Calculated properties

rock salt hafnium mononitride, (001)-oriented surface, t_film = 18.2 Å
functional: r²SCAN+D3(BJ)-ATM
workfunction: 2.13 eV
experiment: HfN (Fm-3m): work function = 3.7 eV

NiCu₂ (space group Fm3̄m), (311)-oriented surface, t_film = 11.4 Å
functional: DFT-PBE
workfunction: 4.42 eV